Computed values

With r2SCAN, we obtain for Ti4FeC3 (Pmma, no. 51) a volume of 11.7 Å³/atom.

With r2SCAN, we obtain for SrZnS2 (Pmn21, no. 31) a volume of 23.6 Å³/atom.